Calculated properties

the vapor-phase conversion of ReF6 and Al(CH3)3 into Re(CH3)F5 and Al(CH3)2F by exchange of ligands was studied in PBE0-D3(BJ)//ωB97X-D3(BJ) (remark: not checked against measurements; strong spin-orbit coupling is left out), where its Δ_rH(298 K) equals -102.6 kJ/mol.

Within r2SCAN, Cu4Sc3Si4 (space group Immm, #71) (r2SCAN structure, axes a < b < c) is found to have an average Fermi velocity of 5.78 ×10⁵ m/s.

Within HSE06, a V_O center in hafnon (hafnium(IV) silicate) (charge -3, spin 1/2, about Cs symmetry, nucleus: Hf with 6 O at 2.20 to 2.74 Å, 1 Si at 2.53 Å and 1 Hf at 3.06 Å, with the most spin) (remark: hardly checked against measurements for such a metal; the state is in doubt; the orbital term is left out, and may be large; the isotropic part lacks core polarization) is found to have a hafnium-177 hyperfine interaction tensor eigenvalue closest to zero of -17.7 MHz, a principal component of A(¹⁷⁷Hf) with the second-largest magnitude of -39.1 MHz and a ¹⁷⁷Hf principal hyperfine coupling constant (largest in magnitude) of -58.6 MHz.

Within HSE06-D3(BJ) on r2SCAN+rVV10 geometries, a parallel-stacked PtSe2 (top)/SnS2 (bottom) bilayer in the AbC BcA configuration (sites lettered from the bottom, anions in capitals, strained to a common lattice) (remark: not checked against measurements) is found to have an electrostatic potential of the top vacuum region relative to the bottom one of 1.4 mV.

vacancy-compensated Ca-doped Pca2₁ ZrO2, Ca on 3.12% of cation sites and vacancies on 1.56% of O sites ((001) film at +3% biaxial strain, one quasi-random Zr31CaO63 cell, lowest unconstrained path found for polarization reversal in 32 formula units) was studied in HSE06 on r2SCAN+rVV10 geometries (remark: not checked against measurements; the path passes a structure below both polar states; its saddle is one of uniform reversal), where its polarisation switching barrier equals 1.0 meV per formula unit.

Within PBEsol, Ag migration by the vacancy mechanism in fcc Ir (space group Fm-3m) (path: the lowest for long-range travel, on Ir's site, paired with a vacancy of Ir) (remark: a rival form or path lies close; this method missed its lab check) is found to have a migration barrier at a hydrostatic volumetric strain of -1.5% of 2.934 eV, a migration barrier at a hydrostatic volumetric strain of +1.5% of 2.698 eV, an activation energy for migration in the most favorable orientation, (111) biaxial strain of -2% of 2.914 eV, an activation energy for migration in the most favorable orientation, (111) biaxial strain of +2% of 2.495 eV, a lowest migration barrier over all orientations with uniaxial stress along [100] giving -1% strain of 2.750 eV and a lowest migration barrier over all orientations with uniaxial stress along [100] giving +1% strain of 2.638 eV.

Within RPBE ΔSCF on r2SCAN+rVV10 geometries, a C atom (bonded to H and 2 N, and to Ru of the surface) of intact adsorbed imidazole on bare (0001)-oriented ruthenium surface (coverage 0.99 per nm²) (remark: not checked against measurements) is found to have a core-level C 1s binding-energy shift (relative to C bonded to H and 2 N in gaseous imidazole, after adding the adsorbate-free surface's work function) of -1.09 eV.

Within rev-vdW-DF2//r2SCAN+rVV10, the removal of one surface atom as SiCl(g) on Si(111) with a full layer of Cl, one on each top Si atom (1.15 nm² cell) (remark: not checked against measurements; an upper bound) is found to have a removal energy at the easiest site found, with any ligands taken from the surface of 5.66 eV.

Within B2GP-PLYP-D3(BJ)//ωB97X-D3(BJ), the gas-phase dissociation AlH2(NMe3) → AlH(NMe3) + H (remark: not checked against measurements) is found to have a BDE(0 K) of 2.51 eV.

Within RPBE//rev-vdW-DF2, CH3C(CH2)NCCHN on Ni-terminated delta-Ni2Si(100) (axes b < a < c) (remark: the same calculation in rev-vdW-DF2 missed its lab check) is found to have a formation energy w.r.t. CH4(g) + NH3(g) + H2(g) of 8.14 eV.

a 5-layer stack of BN in Ab Ca Ab Ca Ab stacking (sites lettered from the bottom, anions in capitals) was studied in LDA (remark: not checked against measurements), where its VBM energy with the top-side vacuum level set to zero equals -6.026 eV and its energy of the conduction band bottom with the top-side vacuum level set to zero equals -1.799 eV.

the fragmentation of gaseous CoCl2(NH2) into CoCl2 and NH2⁻ upon electron capture was studied in r2SCAN-D4//ωB97X-D3(BJ) (remark: not checked against measurements), where its reaction threshold energy from thermochemistry at 0 K equals 1.40 eV.

Within r2SCAN with HSE06 band edges, a Ga_Ca center in CaF2 (calcium difluoride) (space group Fm-3m, #225) (with the pure elements as reservoirs) (remark: not checked against measurements) is found to have a formation energy with the Fermi level at midgap of 5.56 eV and a stable charge state q at midgap E_F of 1 e.

Within r2SCAN ΔSCF on r2SCAN+rVV10 geometries, a Cl atom (bonded to Ta; Cl-Ta 2.25 Å) of intact adsorbed TaCl5 on amorphous SiO2 surface at a coverage of 4.1 Si-CH3 groups per nm² (coverage 0.69 per nm²) (remark: not checked against measurements; one small patch, and a learned potential made the glass) is found to have a Cl 2p3/2 binding energy shift vs. Ta-bonded Cl in gaseous TaCl5 (Cl–Ta bond length 2.27 Å) of -1.36 eV, an initial-state part of the Cl 2p3/2 shift (relative to Cl bonded to Ta in gaseous TaCl5, 2.27 Å from its heavy neighbour) of -0.65 eV and a final-state (screening) part of the Cl 2p3/2 shift (relative to Cl bonded to Ta in gaseous TaCl5, 2.27 Å from its heavy neighbour) of -0.71 eV.

Interstitial N in HfZrO4 (space group Pc) (polar orthorhombic phase, Hf and Zr in alternate (001) planes, charge 0, at a 3-fold site of O, C1 symmetry, local vibrational mode: the only one, mainly a stretch of O-N) was studied in RPBE at r2SCAN's lattice (remark: its lab check passed, but had no case like this), where its harmonic wavenumber ν̃ equals 1113 cm-1.

Within CCSD(T)//PBE0-D3(BJ), the gas-phase reaction Zr(MeCp)2Me(OMe) + HF → Zr(MeCp)2F(OMe) + CH4 (remark: not checked against measurements; the reactants first form a complex; the barrier from the reactants' complex may be much higher) is found to have an enthalpy of activation at 298 K (one step, relative to separated reactants) of 7.0 kJ/mol.